Within r2SCAN+rVV10, isolated Zn_ad on pseudomorphic Zn_2ML/Cu(100) (remark: the adatom is metastable, as it's lower once it enters or rearranges the surface; the adatom is partly embedded, or the surface buckles under it; the added element's arrangement is assumed) is found to have a nearest Zn neighbor distance at the minimum-energy binding site of 2.46 Å, an adatom height at the lowest-energy site, relative to the outermost atom of the clean surface of 1.35 Å, a net atomic charge from Bader analysis at the most stable site of 0.02 e and an adatom local spin magnetic moment, magnitude, by Hirshfeld analysis at the energetically most favorable site of 0.00 Bohr magnetons.

an isolated Al adatom at the B-type step (triangular microfacet) on Zn(0001) was studied in r2SCAN+rVV10 (remark: the adatom is metastable, as it's lower once it enters or rearranges the surface), where its first-neighbour Zn distance at the step foot equals 2.58 Å, its Bader partial charge at the base of the step equals 0.63 e and its magnitude of the Hirshfeld spin moment at the step's foot equals 0.00 Bohr magnetons.